* a-InGaO (In:Ga = 1:1), O atom (bonded to 2 In and 2 Ga at 1.88 to 2.45 Å), defect-free, quenched sample 7: r2SCAN meta-GGA (remark: such values missed their lab check; a learned potential made the glass) ¹⁷O NMR quadrupolar coupling parameter C_Q 3.01 MHz, quadrupolar asymmetry parameter ηQ 0.18
* a-GaZnO (Ga:Zn = 5:1), O atom (bonded to 2 Ga at 1.75 to 1.78 Å), defect-free, quenched sample 5: HSE06 on r2SCAN geometries (remark: such values missed their lab check; a learned potential made the glass) ¹⁷O NMR quadrupolar coupling parameter C_Q 5.31 MHz
* a-InGaO (In:Ga = 2:1), O atom (bonded to 3 In and 1 Ga; 2.67 Å from the defect) at interstitial H (charge -1; as H on metal; nearest metals In at 2.0 Å, In at 2.0 Å, Ga at 3.0 Å, Ga at 3.2 Å and In at 3.5 Å): HSE06 on r2SCAN geometries (remark: such values missed their lab check; a learned potential made the glass; usually not the lowest form at this charge; includes a lasting rearrangement of the glass) ¹⁷O NMR quadrupolar coupling parameter C_Q 4.42 MHz
* a-InGaZnO4 (cooling rate 270 K/ps), O atom (bonded to 2 In and 2 Zn; 3.59 Å from the defect) at an O vacancy with one H 3.0 Å away (charge -1; as H on metal; the missing O was bonded to 1 In, 1 Ga and 1 Zn; the metals nearest to the vacant site are Zn at 1.6 Å, In at 2.0 Å, Ga at 2.5 Å, Zn at 3.1 Å and Zn at 3.5 Å): r2SCAN meta-GGA (remark: such values missed their lab check; a learned potential made the glass; it may ionize in a larger cell; metals trap two of the electrons, and in HSE06 such forms are almost never as stable as charge +1; includes a lasting rearrangement of the glass) ¹⁷O NMR quadrupolar coupling parameter C_Q 1.42 MHz, quadrupolar asymmetry parameter ηQ 0.55
* amorphous In-Ga-Zn oxide (In:Ga:Zn = 1:2:1), O atom (bonded to 1 In and 2 Ga; 3.62 Å from the defect) at an O vacancy (charge 0; the missing O was bonded to 1 In, 1 Ga and 1 Zn; nearest metals Ga at 1.7 Å, Zn at 1.7 Å, In at 2.9 Å, Ga at 3.1 Å and Ga at 3.2 Å): LAK on r2SCAN geometries (remark: such values missed their lab check; a learned potential made the glass; includes a lasting rearrangement of the glass) ¹⁷O NMR quadrupolar coupling parameter C_Q 4.75 MHz
* a-GaZnO (Ga:Zn = 2:1), O atom (bonded to 2 Ga and 1 Zn; 2.55 Å from the defect) at an O vacancy with one H 2.3 Å away (charge -1; as H on metal; the missing O was bonded to 2 Ga and 1 Zn; the metals nearest to the vacant site are Zn at 1.2 Å, Ga at 1.7 Å, Ga at 2.5 Å, Ga at 3.0 Å and Ga at 3.1 Å): r2SCAN meta-GGA (remark: such values missed their lab check; a learned potential made the glass; metals trap two of the electrons) ¹⁷O NMR quadrupolar coupling parameter C_Q 5.28 MHz, quadrupolar asymmetry parameter ηQ 0.23
* amorphous In-Ga-Zn oxide (In:Ga:Zn = 2:3:1), O atom (bonded to 2 In and 1 Ga; 3.21 Å from the defect) at an O vacancy holding one H (charge +1; as H on metal; the missing O was bonded to 2 In and 2 Ga; nearest metals Ga at 1.9 Å, Ga at 2.2 Å, In at 2.4 Å, In at 2.4 Å and Zn at 3.5 Å): HSE06 on r2SCAN geometries (remark: such values missed their lab check; a learned potential made the glass) ¹⁷O NMR quadrupolar coupling parameter C_Q 3.67 MHz
* amorphous In-Ga-Zn oxide (In:Ga:Zn = 3:1:2), O atom (bonded to 1 In and 2 Ga; 2.60 Å from the defect) at interstitial H (charge -1; as a hydroxyl; nearest metals Ga at 2.4 Å, Ga at 2.5 Å, In at 2.6 Å, In at 2.7 Å and Zn at 3.2 Å): HSE06 on r2SCAN geometries (remark: such values missed their lab check; a learned potential made the glass; it may ionize in a larger cell; metals trap two of the electrons, and in HSE06 such forms are almost never as stable as charge +1) ¹⁷O NMR quadrupolar coupling parameter C_Q 5.98 MHz
* a-InGaZnO (In:Ga:Zn = 1:1:2), O atom (bonded to 1 In, 1 Ga and 1 Zn; 2.67 Å from the defect) at an O vacancy with one H 2.2 Å away (charge -1; as H on metal; the missing O was bonded to 2 Ga and 1 Zn; the metals nearest to the vacant site are Ga at 1.6 Å, Zn at 1.7 Å, Ga at 2.7 Å, Zn at 3.1 Å and Zn at 3.2 Å): HSE06 on r2SCAN geometries (remark: such values missed their lab check; a learned potential made the glass; metals trap two of the electrons, and in HSE06 such forms are almost never as stable as charge +1; includes a lasting rearrangement of the glass) ¹⁷O NMR quadrupolar coupling parameter C_Q 4.39 MHz
* a-InGaZnO (In:Ga:Zn = 1:3:2), O atom (bonded to 1 In, 2 Ga and 1 Zn; to 1 In, 1 Ga and 1 Zn without the defect; 3.60 Å from the defect) at an O vacancy holding one H (charge +1; as H on metal; the missing O was bonded to 2 Ga and 2 Zn; nearest metals Zn at 1.7 Å, Ga at 1.9 Å, Ga at 2.3 Å, Zn at 2.4 Å and Ga at 3.4 Å): HSE06 on r2SCAN geometries (remark: such values missed their lab check; a learned potential made the glass) ¹⁷O NMR quadrupolar coupling parameter C_Q -2.98 MHz
* a-InGaO (In:Ga = 1:5), O atom (bonded to 1 In and 2 Ga; 3.97 Å from the defect) at interstitial H (charge -1; as H on metal; nearest metals Ga at 1.7 Å, In at 1.8 Å, Ga at 2.3 Å, In at 2.8 Å and Ga at 3.6 Å): LAK on r2SCAN geometries (remark: such values missed their lab check; a learned potential made the glass; usually not the lowest form at this charge) ¹⁷O NMR quadrupolar coupling parameter C_Q 5.40 MHz
* a-InGaZnO (In:Ga:Zn = 4:1:1), O atom (bonded to 2 In and 1 Ga; 3.15 Å from the defect) at an O vacancy (charge 0; the missing O was bonded to 2 In, 1 Ga and 1 Zn; nearest metals Zn at 1.7 Å, Ga at 2.0 Å, In at 2.4 Å, In at 2.6 Å and Ga at 3.2 Å): HSE06 on r2SCAN geometries (remark: such values missed their lab check; a learned potential made the glass) ¹⁷O NMR quadrupolar coupling parameter C_Q 5.72 MHz
* a-InGaZnO (In:Ga:Zn = 10:1:1), O atom (bonded to 2 In and 1 Zn; 2.64 Å from the defect) at an O vacancy (charge +2; the missing O was bonded to 3 In; nearest metals In at 1.8 Å, In at 2.4 Å, In at 2.5 Å, In at 3.2 Å and In at 3.3 Å): HSE06 on r2SCAN geometries (remark: such values missed their lab check; a learned potential made the glass; the sign means little, as η is near 1) ¹⁷O NMR quadrupolar coupling parameter C_Q -4.71 MHz
* amorphous In-Zn oxide (In:Zn = 1:2), O atom (bonded to 1 In and 2 Zn at 1.90 to 2.09 Å), defect-free, quenched sample 4: r2SCAN meta-GGA (remark: such values missed their lab check; a learned potential made the glass) ¹⁷O NMR quadrupolar coupling parameter C_Q 4.55 MHz, quadrupolar asymmetry parameter ηQ 0.29
* a-GaZnO (Ga:Zn = 1:1), O atom (bonded to 2 Ga and 1 Zn at 1.82 to 1.96 Å) (the lower in coupling of 2 such), defect-free, quenched sample 4: r2SCAN meta-GGA (remark: such values missed their lab check; a learned potential made the glass) ¹⁷O NMR quadrupolar coupling parameter C_Q 5.69 MHz, quadrupolar asymmetry parameter ηQ 0.64
* a-InGaO (In:Ga = 3:1), O atom (neighbours Ga at 1.91 Å (which has 5 O), In at 2.07 Å (5 O), In at 2.17 Å (5 O); 2.17 Å from the defect) at an O vacancy (charge 0; the missing O was bonded to 3 In and 1 Ga; nearest metals In at 1.8 Å, In at 2.0 Å, Ga at 2.1 Å, In at 2.7 Å and Ga at 3.7 Å): LAK on r2SCAN geometries (remark: such values missed their lab check; a learned potential made the glass; it may ionize in a larger cell) ¹⁷O NMR quadrupolar coupling parameter C_Q 5.93 MHz, quadrupolar asymmetry parameter ηQ 0.28
* a-GaZnO (Ga:Zn = 1:2), O atom (bonded to 2 Ga and 1 Zn; 3.34 Å from the defect) at interstitial H (charge -1; as a hydroxyl; nearest metals Ga at 2.5 Å, Zn at 2.6 Å, Ga at 2.7 Å, Zn at 2.7 Å and Zn at 2.7 Å): r2SCAN meta-GGA (remark: such values missed their lab check; a learned potential made the glass; metals trap two of the electrons, and in HSE06 such forms are almost never as stable as charge +1; the sign means little, as η is near 1) ¹⁷O NMR quadrupolar coupling parameter C_Q 4.89 MHz, quadrupolar asymmetry parameter ηQ 0.93
* amorphous Ga-Zn oxide (Ga:Zn = 1:5), O atom (bonded to 4 Zn; 3.12 Å from the defect) at an O vacancy holding one H (charge +1; as H on metal; the missing O was bonded to 5 Zn; nearest metals Zn at 1.9 Å, Zn at 2.3 Å, Zn at 2.3 Å, Zn at 2.4 Å and Zn at 2.7 Å): r2SCAN meta-GGA (remark: such values missed their lab check; a learned potential made the glass) ¹⁷O NMR quadrupolar coupling parameter C_Q 3.07 MHz, quadrupolar asymmetry parameter ηQ 0.78
* a-InZnO (In:Zn = 1:3), O atom (bonded to 1 In and 3 Zn at 1.96 to 2.23 Å), defect-free, quenched sample 7: r2SCAN meta-GGA (remark: such values missed their lab check; a learned potential made the glass) ¹⁷O NMR quadrupolar coupling parameter C_Q -2.21 MHz, quadrupolar asymmetry parameter ηQ 0.61
* amorphous In-Ga-Zn oxide (In:Ga:Zn = 3:2:1), O atom (bonded to 1 In and 2 Ga; to 2 In and 1 Ga without the defect; 2.46 Å from the defect) at an O vacancy holding two H (charge 0; as two H on metals; the missing O was bonded to 2 In and 2 Ga; nearest metals Ga at 1.6 Å, Ga at 1.9 Å, In at 2.9 Å, In at 3.4 Å and In at 3.5 Å): r2SCAN meta-GGA (remark: such values missed their lab check; a learned potential made the glass; includes a lasting rearrangement of the glass) ¹⁷O NMR quadrupolar coupling parameter C_Q 4.75 MHz, quadrupolar asymmetry parameter ηQ 0.45
* a-InGaZnO (In:Ga:Zn = 1:1:4), O atom (bonded to 4 Zn at 1.93 to 2.05 Å), defect-free, quenched sample 6: r2SCAN meta-GGA (remark: such values missed their lab check; a learned potential made the glass) ¹⁷O NMR quadrupolar coupling parameter C_Q 3.61 MHz, quadrupolar asymmetry parameter ηQ 0.42
* a-InGaZnO (In:Ga:Zn = 1:4:1), O atom (bonded to 1 In, 2 Ga and 1 Zn; 2.94 Å from the defect) at interstitial H (charge +1; as a hydroxyl; nearest metals Ga at 2.4 Å, Ga at 2.4 Å, Zn at 2.4 Å, Ga at 2.8 Å and Zn at 3.1 Å): HSE06 on r2SCAN geometries (remark: such values missed their lab check; a learned potential made the glass; the sign means little, as η is near 1) ¹⁷O NMR quadrupolar coupling parameter C_Q -1.40 MHz
* glassy In2O3, O atom (bonded to 4 In; 2.83 Å from the defect) at an O vacancy holding one H (charge +1; as H on metal; the missing O was bonded to 4 In; nearest metals In at 2.1 Å, In at 2.1 Å, In at 2.4 Å, In at 2.5 Å and In at 3.5 Å): r2SCAN meta-GGA (remark: such values missed their lab check; a learned potential made the glass) ¹⁷O NMR quadrupolar coupling parameter C_Q 1.33 MHz, quadrupolar asymmetry parameter ηQ 0.52
* a-InZnO (In:Zn = 1:5), O atom (bonded to 4 Zn; 3.44 Å from the defect) at interstitial H (charge +1; as a hydroxyl; nearest metals Zn at 2.4 Å, Zn at 2.4 Å, Zn at 2.5 Å, Zn at 2.6 Å and Zn at 2.7 Å): HSE06 on r2SCAN geometries (remark: such values missed their lab check; a learned potential made the glass; includes a lasting rearrangement of the glass) ¹⁷O NMR quadrupolar coupling parameter C_Q -2.12 MHz
* a-InZnO (In:Zn = 2:1), O atom (bonded to 4 In; 3.62 Å from the defect) at an O vacancy holding one H (charge -1; as H on metal; the missing O was bonded to 3 In; nearest metals In at 1.7 Å, In at 1.9 Å, In at 2.2 Å, In at 3.3 Å and In at 3.7 Å): LAK on r2SCAN geometries (remark: such values missed their lab check; a learned potential made the glass; it may ionize in a larger cell; metals trap two of the electrons, and in HSE06 such forms are almost never as stable as charge +1) ¹⁷O NMR quadrupolar coupling parameter C_Q 2.07 MHz
* a-InGaZnO (In:Ga:Zn = 5:1:3), O atom (bonded to 3 In and 1 Zn; 3.33 Å from the defect) at an O vacancy (charge +2; the missing O was bonded to 2 In and 2 Zn; nearest metals In at 2.1 Å, Zn at 2.4 Å, In at 2.6 Å, Zn at 2.8 Å and Zn at 2.8 Å): r2SCAN meta-GGA (remark: such values missed their lab check; a learned potential made the glass; includes a lasting rearrangement of the glass) ¹⁷O NMR quadrupolar coupling parameter C_Q -1.88 MHz, quadrupolar asymmetry parameter ηQ 0.57
* a-InZnO (In:Zn = 5:1), O atom (bonded to 4 In; 2.64 Å from the defect) at interstitial H (charge -1; as H on metal; nearest metals In at 1.8 Å, In at 2.3 Å, In at 2.5 Å, In at 3.1 Å and In at 3.1 Å): LAK on r2SCAN geometries (remark: such values missed their lab check; a learned potential made the glass; usually not the lowest form at this charge; includes a lasting rearrangement of the glass; the sign means little, as η is near 1) ¹⁷O NMR quadrupolar coupling parameter C_Q 1.15 MHz
* a-InGaZnO (In:Ga:Zn = 1:3:6), O atom (bonded to 2 Ga and 2 Zn; 2.73 Å from the defect) at an O vacancy (charge +2; the missing O was bonded to 1 Ga and 3 Zn; nearest metals Zn at 2.3 Å, Zn at 2.5 Å, Zn at 2.6 Å, Ga at 2.8 Å and Zn at 3.2 Å): LAK on r2SCAN geometries (remark: such values missed their lab check; a learned potential made the glass; includes a lasting rearrangement of the glass) ¹⁷O NMR quadrupolar coupling parameter C_Q 3.61 MHz
* a-InGaO (In:Ga = 1:2), O atom (bonded to 1 In and 2 Ga; 3.52 Å from the defect) at an O vacancy holding one H (charge -1; as H on metal; the missing O was bonded to 3 Ga; nearest metals Ga at 2.0 Å, Ga at 2.0 Å, Ga at 2.6 Å, In at 3.2 Å and Ga at 3.3 Å): r2SCAN meta-GGA (remark: such values missed their lab check; a learned potential made the glass; metals trap two of the electrons, and in HSE06 such forms are almost never as stable as charge +1) ¹⁷O NMR quadrupolar coupling parameter C_Q 6.08 MHz, quadrupolar asymmetry parameter ηQ 0.36
* glassy Ga2O3, O atom (bonded to 3 Ga; 2.40 Å from the defect) at an O vacancy holding two H (charge 0; as two H on metals; the missing O was bonded to 3 Ga; nearest metals Ga at 1.6 Å, Ga at 2.0 Å, Ga at 2.1 Å, Ga at 3.0 Å and Ga at 3.6 Å): r2SCAN meta-GGA (remark: such values missed their lab check; a learned potential made the glass) ¹⁷O NMR quadrupolar coupling parameter C_Q 5.25 MHz, quadrupolar asymmetry parameter ηQ 0.25
* a-InGaZnO (In:Ga:Zn = 2:1:2), O atom (bonded to 3 In and 1 Zn; 3.31 Å from the defect) at interstitial H (charge -1; as H on metal; nearest metals Zn at 1.6 Å, In at 1.9 Å, Ga at 3.4 Å, Zn at 3.5 Å and Zn at 3.5 Å): r2SCAN meta-GGA (remark: such values missed their lab check; a learned potential made the glass; usually not the lowest form at this charge) ¹⁷O NMR quadrupolar coupling parameter C_Q -2.68 MHz, quadrupolar asymmetry parameter ηQ 0.72
* a-InGaZnO (In:Ga:Zn = 5:1:6), O atom (bonded to 2 In and 2 Zn; 2.95 Å from the defect) at interstitial H (charge -1; as H on metal; nearest metals Zn at 1.7 Å, Zn at 1.8 Å, Zn at 2.9 Å, Zn at 2.9 Å and In at 3.1 Å): HSE06 on r2SCAN geometries (remark: such values missed their lab check; a learned potential made the glass; usually not the lowest form at this charge; the sign means little, as η is near 1) ¹⁷O NMR quadrupolar coupling parameter C_Q -2.68 MHz